First-principles data

With r2SCAN+rVV10, we obtain for an I atom (bonded to C, and to Ru of the surface) of intact adsorbed EtI on O-precovered Ru(0001) (0.25 ML, hcp sites, 2×2) (adsorption density 0.99 nm⁻²) an I-C bond distance of 2.20 Å, an I(adsorbate)-Ru(surface) bond distance of 2.71 Å and a vertical offset Δz from the highest non-H atom of the pre-adsorption surface of 1.5 Å.
With B2GP-PLYP-D3(BJ)//ωB97X-D3(BJ), we obtain for the gas-phase dissociative ionization e⁻ + NiH → Ni⁺ + H + 2 e⁻ (remark: not checked against measurements; the double hybrid and the other functionals disagree; spin-contaminated) a thermochemical onset at 0 K of 9.59 eV.
With r2SCAN+rVV10, we obtain for wurtzite AlN with 8.33% Er on the cation sublattice (zero stress, one Al44Er4N48 special quasirandom structure (SQS), single-domain) (remark: not checked against measurements) a piezoelectric stress coefficient e33 of 1.69 C/m2, a piezoelectric stress coefficient e31 of -0.65 C/m2, a piezoelectric stress coefficient e15 of -0.32 C/m2 and an effective thin-film piezoelectric coefficient e31,f of -1.25 C/m2.
Calculations on BaMg4Ge3 in P4/mmm (r2SCAN-optimized geometry) with r2SCAN + Boltzmann transport with a constant mean free path (remark: this method missed its lab check; its Fermi surface is small, so slight doping could change this greatly; the mean Hall coefficient's sign depends on the scattering that is assumed) yield an ordinary R_H at 295 K (H ∥ a, low-field limit, negative if electron-like) of 134 ×10⁻¹⁰ m³/C, a weak-field ordinary Hall constant at 295 K for a c-axis field (positive if hole-like) of -51.0 ×10⁻¹⁰ m³/C and an ordinary ⟨R_H⟩ (295 K, B → 0, orientation average) of 72.3 ×10⁻¹⁰ m³/C.